Simulation summary

Calculations on TaFeNi2 (I4/mmm) with DFT-PBEsol yield an average DOS within approximately ±0.4 eV of the Fermi level of 0.779 states/eV per atom, an electron spin polarization in an energy window around E_F of -49.12 %, a largest normal-mode wavenumber at the simulation cell's Brillouin-zone center of 267.3 cm⁻¹ and a largest single-site spin moment (m_max) of 1.638 μ_B.
With SevenNet-0 (machine-learned potential), we obtain for Pb3Sn3Se2Te4 (C2/m) (+3% biaxial strain in the (010) plane) a lowest zone-centre optic mode frequency (negative when imaginary) of -45.00 cm⁻¹.
Calculations on K2GaAlO4 (P2/m) with DFT (r2SCAN) (remark: doubtful) yield a m_h* (harmonic average over directions) of 1.411 m₀.
Calculations on NiWS4 (P2/c) with BEEF-vdW yield a V/N of 17.2 Å3/atom.
With r2SCAN+D3(BJ)-ATM, we obtain for alpha-Zn2V2O7 a theoretical energy gap of 2.80 eV.
Calculations on beta-LiAl with DFT-PBEsol yield an EPC constant λ of 0.282 and a mean free path l_e of conduction electrons at 300 K of 11.30 nm.
Calculations on RbNaZrF6 (P312) with PET-MAD-S 1.6 (machine-learned potential) yield a heat of formation of -3.66 eV per atom.
Calculations on KNaBa2Br6 (R3) ((0001) in-plane biaxial strain of -1.5%) with DFT-PBEsol yield a lowest zone-centre optic mode frequency (negative when imaginary) of 35.79 cm⁻¹, a relative permittivity ε_r (electronic contribution, averaged over directions) of 2.895, a long-wavelength index of refraction (isotropic average) of 1.701 and a birefringence n_∥ − n_⊥ relative to the optic axis of -0.004.
Calculations on MgHf2Rh (P4mm) (at 6 GPa) with hybrid DFT (HSE06) yield a lowest zone-centre optic mode frequency (negative when imaginary) of 124.9 cm⁻¹.
Calculations on Cd3ZnSe3Te (P3m1) with Stillinger-Weber (force field) yield a c44 of 27.11 GPa, a Voigt-Reuss-Hill Poisson ratio ν_VRH of 0.273, a longitudinal sound speed in the polycrystalline material of 4.022 km/s, an isotropic aggregate V_S of 2.246 km/s and a Θ_D (elastic) of 245.6 K.
Calculations on HgBe4S5 (I-4m2) (-2% uniaxial deformation along [110]) with DFT-PBEsol (remark: without LO-TO splitting) yield a maximum zone-center phonon frequency (no LO-TO splitting) of 641 cm⁻¹.
With hybrid DFT (HSE06), we obtain for FrCs3Br4 (Cmmm) ((010) in-plane biaxial strain of -0.75%) a theoretical energy gap of 5.35 eV.